PBE+D3(BJ) gives dolomite-type Mg0.5Cd0.5CO3 (remark: doubtful: it includes the strain energy of another functional's geometry) a mixing energy relative to CdCO3 and MgCO3 in the R-3c structure of -2.083 meV atom⁻¹.